| Formula | Space group | Case | Method | Remark | Result |
|---|---|---|---|---|---|
| clean Cu(111) surface | - | reaction RuO4 → RuO3* + O* at a full inhibitor layer of benzotriazole (bound by benzotriazole → C6H4N3* + ½ H2; 4.7 per nm²), less one molecule per cell,, 1.48 nm² periodic slab, gas held at 10 Pa | transition-state theory on rev-vdW-DF2//r2SCAN+rVV10 | not checked against measurements; from a constrained structure, not a true saddle; its electronic state is in doubt; the adsorbed precursor is ionized, so this holds only at about one per cell; the inhibitors move aside, over an unknown barrier; the rate leaves out the wait in a deeper state, so may be far too fast; the top may be a constrained point on the way into the layer; with estimated vibrations | log10 of the rate constant of the reaction from the adsorbed state in s⁻¹ (250 °C) 8.9 |
| an isolated pair of neutral Ti and Cu atoms | - | lowest electronic state found, relative to the separate atoms | scalar-relativistic CCSD(T) | not checked against measurements | interaction energy (1.1 Å apart) 45.38 eV; interaction energy (1.8 Å apart) 1.153 eV |
| oxygen vacancy near the a-Al₂O₃/a-InGaZnO₄ interface | - | in the amorphous Al₂O₃, 5.1 Å away from interface 1 | TASK | one site in one model; one charge is only metastable; the same calculation in HSE06 missed its lab check | transition level above valence band of amorphous InGaZnO4 (+1/0) 2.76 eV |
| Mo/V(110) (single adatom) | - | - | RPBE | the same calculation in r2SCAN+rVV10 missed its lab check on barriers; the slab's magnetism may be an artefact | hopping diffusion barrier in the easiest direction 0.238 eV |
| F_O defect in a-In-Ga-Zn-O with a cation ratio of In:Ga:Zn = 2:1:1 | - | fluoride-type F with three In nearest neighbors (2.11, 2.14, 2.65 Å), defect in the +1 state | r2SCAN | a learned potential made the glass | highest harmonic wavenumber of the defect's atoms, with the host held 459 cm-1; Bader charge of that F -0.80 e |
| methylated amorphous SiO2 (a model of SiOCH), with 2.8 Si-CH3 and 1.4 OH per nm² | - | reaction O-[C3H9Si]* + Ru(acac)3 → O-Ru(acac)2* + [C3H9Si]acac (Ru(acac)3 = tris(acetylacetonato)ruthenium) at a full inhibitor layer of (dimethylamino)trimethylsilane (bound by SiMe3(NMe2) + H* → SiC3H9* + C2H7N; 0.7 per nm²), 1.45 nm² cell | r2SCAN+rVV10 | not checked against measurements; a higher saddle may lie on the way; from a constrained structure, not a true saddle; one patch of a glass that a learned potential made; the slab may have a lower form | transition-state energy (relative to the separated reactants) 1.67 eV |
| cubic CoSi₂ | Fm3̄m | fluorite structure, uniaxial tension along [110], all other stress components relaxed | r2SCAN | not checked against measurements; approximate; only a few wavevectors were tested | true stress at the first instability (an elastic one) 28.6 GPa; engineering tensile strain at the first instability 13.8 % |
| the gas-phase dissociative electron attachment e⁻ + IrH2Cl → IrH2⁻ + Cl | - | - | CCSD(T)//ωB97X-D3(BJ) | not checked against measurements; a ground state's spin is unsure | thermochemical threshold energy at 0 K 2.30 eV |
| orthorhombic SrPdIn | Pnma | r²SCAN geometry, b < a < c setting | HSE06 | - | ballistic conductance per area (across the (111) plane) 0.457 ×10¹⁵ S/m² |
| H₂O adsorbed at the Al-terminated γ-TiAl(110) surface | - | - | detailed balance with unit sticking on r2SCAN+rVV10//rev-vdW-DF2 | the same calculation in rev-vdW-DF2 missed its lab check on binding energies; the slab's lower magnetic state isn't used | log10 of the desorption rate constant in s⁻¹ (200 °C) 8.4; log10 of the desorption rate constant in s⁻¹ (300 °C) 9.4; log10 of the desorption rate constant in s⁻¹ (400 °C) 10.1 |
| Ru(chd)(CO)2 adsorbed on Al-terminated RuAl(100) | - | chd: 1,3-cyclohexadiene | RPBE//rev-vdW-DF2 | the same calculation in rev-vdW-DF2 missed its lab check | formation energy (against Ru(s), CH4(g), H2O(g) and H2(g)) 9.74 eV |
| pair of neutral Be and P atoms in vacuum | - | collision treated classically, repulsive wall only, lowest state found, as a function of relative translational energy | scalar-relativistic CCSD(T) | not checked against measurements | momentum-transfer cross section (at 100 eV) 1.63 Å²; momentum-transfer cross section (at 300 eV) 0.774 Å²; momentum-transfer cross section (at 1000 eV) 0.300 Å²; momentum-transfer cross section (at 3000 eV) 0.0970 Å² |
| CH₂CH(CH)O + O → CH₂CH(C)O + OH reaction with all species adsorbed on Mo(321) | - | - | harmonic transition-state theory on RPBE//rev-vdW-DF2 | - | log10 of the forward rate constant in s⁻¹ (200 °C, per site at unit coverages) 0.4; log10 of the forward rate constant in s⁻¹ (300 °C, per site at unit coverages) 2.7; log10 of the forward rate constant in s⁻¹ (400 °C, per site at unit coverages) 4.3; log10 of the backward rate constant in s⁻¹ (300 °C, per site at unit coverages) -0.5 |
| tetragonal CuAl₂ | I4/mcm | Ti_Cu defect | RPBE | not checked against measurements | formation energy relative to that of Ti's most stable site (extreme Cu-rich limit, where a native defect costs no energy) 1.71 eV; formation energy relative to that of Ti's most stable site (extreme Al-rich limit, where a native defect costs no energy) 0.58 eV; formation energy relative to that of Ti's most stable site (chemical potentials midway between their two extremes) 1.15 eV |
| the gas-phase dissociation IO⁻ → O + I⁻ | - | - | ωB97M-V//ωB97X-D3(BJ) | not checked against measurements | dissociation energy at 0 K 1.56 eV |
| the reaction Ni(Me-amd)2* + H* → Ni(Me-amd)* + HMe-amd* on Ni-terminated δ-Ni2Si(100) (axes b < a < c) | - | HMe-amd: N,N'-dimethylacetamidine, Me-amd: N,N'-dimethylacetamidinate | RPBE//rev-vdW-DF2 | this method puts whole depositions too far uphill | reaction energy (each species adsorbed separately) -0.63 eV |
| Cu₂O(100) with a bridging OH density of 5.6 nm⁻², as a model of the native oxide on Cu | - | reaction HfCl4 → HfCl3* + Cl* at a full inhibitor layer of butylphosphonic acid (bound by BuPO3H2 + OH* → PC4H10O3* + H2O; 5.6 per nm²), 1.43 nm² periodic slab, gas held at 10 Pa | transition-state theory on HSE06-D3(BJ)//r2SCAN+rVV10 | not checked against measurements; a surface atom is drawn up, over an unknown barrier; from a constrained structure, not a true saddle; with estimated vibrations | log10 of the rate constant of the reaction from the adsorbed state in s⁻¹ (250 °C) -44.4 |
| gaseous Mo(PMe3)2 | - | name: bis(trimethylphosphine)molybdenum | PBE0-D3(BJ)//ωB97X-D3(BJ) | not checked against measurements; a ground state's spin is unsure; more diffuse functions might bind the anion more; the ion is at best metastable | adiabatic electron affinity 0.09 eV; anion vertical detachment energy 0.24 eV |
| formation of the H⁺ fragment ion from gaseous CH₂FCl⁺ by neutral loss of CHFCl | - | - | ωB97M-V//ωB97X-D3(BJ) | not checked against measurements | dissociation energy at 0 K 6.15 eV |
| substrate-free 1L 2H-MoTe₂ containing an intralayer C interstitial | - | - | r2SCAN+rVV10 | such values missed their lab check | transition level above valence band (+2/+1) -0.26 eV; transition level below conduction band (+2/+1) 1.43 eV; transition level relative to the vacuum level (+2/+1) -5.33 eV; transition level above valence band (+1/0) 0.09 eV; transition level below conduction band (+1/0) 1.09 eV; transition level relative to the vacuum level (+1/0) -4.99 eV |
| gaseous AlCl3(NMe3) | - | name: trichloro(trimethylamine)aluminium | ωB97M-V//ωB97X-D3(BJ) | not checked against measurements; spin-contaminated | anion vertical detachment energy (the anion is in loosely held pieces) 4.00 eV |
| electron-induced heterolytic dissociation Ru(C₂H₄)(CO)₂ → Ru(C₂H₄)(CO)⁻ + CO⁺ in the gas phase | - | - | B2GP-PLYP-D3(BJ)//ωB97X-D3(BJ) | not checked against measurements; spin-contaminated | thermochemical threshold energy at 0 K 14.93 eV |
| near-interfacial oxygen vacancy in the SiO₂/Si(110) system | - | 0.6 Å from interface 2 in a-SiO₂, coordinated by 2 Si | TASK | one site in one model; shallow levels aren't counted | stable charge across the gap of Si 0.00 e |
| trigonal Ni₂Al₃ | P3̄m1 | Ru_Al defect, Al 1a site | RPBE + defect scattering theory | not checked against measurements; it's magnetic in only some functionals | residual resistivity in the dilute limit (averaged over directions) 36.7 μΩ cm per at.% |